Computed values

Ru5TaSi4(110) (P4/mmm), 8.2-Å-thick slab by r2SCAN → work function 4.78 eV